Simulation summary

Formula; Symmetry; Theory; Remark; Mean carrier speed at the Fermi energy [10⁵ m/s]
LiRh; P-6m2, no. 187; r2SCAN+rVV10; doubtful; 3.635